Calculated properties

According to GGA-PBEsol, Sn2Au3Pd2 (space group No. 12) has a density of states within about 0.2 eV of the Fermi level of 0.281 states/eV per atom.

At the HSE level, a (100)-oriented surface of Pd3Pt2Fe4 (space group No. 12) (12.0 Å slab) shows a density of states within about 0.2 eV of the Fermi level of 0.366 states/eV per atom and a largest spin moment on one atom of 3.600 μB.

At the GAM level, the (100) surface of AuAg8 (space group I4/mmm) (8.6 Å film) shows a density of states within about 0.2 eV of the Fermi level of 0.312 states/eV per atom.

According to r2SCAN+rVV10, a (11-20)-oriented surface of V2NAs (space group No. 194) (7.6 Å slab) has a density of states within about 0.2 eV of the Fermi level of 0.682 states/eV per atom.

At the GGA-PBEsol level, the (100) surface of Ga5Ge (space group Cmmm) (11.7 Å film) (remark: doubtful) shows a density of states within about 0.2 eV of the Fermi level of 0.424 states/eV per atom.

At the optB88-vdW level, AlAgAuY (space group No. 216) shows a density of states within about 0.2 eV of the Fermi level of 0.394 states/eV per atom and a mean Fermi velocity of 6.873 10⁵ m/s.

According to GGA-PBEsol, the (100) surface of BaPd2InGe (space group P4/nmm) (4.5 Å film) has a density of states within about 0.2 eV of the Fermi level of 0.434 states/eV per atom.

At the r²SCAN level, a (100)-cut slab of Sn3ScMg2 (~9 Å thick ({110} of the parent tetragonal lattice)) shows a density of states within about 0.2 eV of the Fermi level of 0.497 states/eV per atom.

According to r2SCAN+rVV10, a (100)-oriented surface of MoW4 (space group No. 87) (7.0 Å slab) has a density of states within about 0.2 eV of the Fermi level of 0.867 states/eV per atom.

According to HSE, a (100)-oriented surface of Ni2PtCo (space group No. 119) (5.4 Å slab) (remark: doubtful: the run may have ended in a false, metastable or unconverged electronic or spin state) has a density of states within about 0.2 eV of the Fermi level of 0.305 states/eV per atom, a spin polarisation near the Fermi level of -20.84 % and a largest spin moment on one atom of 2.396 μB.

At the r²SCAN level, a (110)-oriented surface of AlRu2W (space group No. 123) (4.2 Å slab) shows a density of states within about 0.2 eV of the Fermi level of 0.676 states/eV per atom.

At the r²SCAN level, a (10-10) film of Cu2Al (about 11 Å thick ({211} on the underlying cubic axes)) shows a density of states within about 0.2 eV of the Fermi level of 0.317 states/eV per atom.